First-principles data

Formula	Symmetry	Method	Calculated minimum direct band gap [eV]
InBN2	I-42d	DFT (PBE)	1.790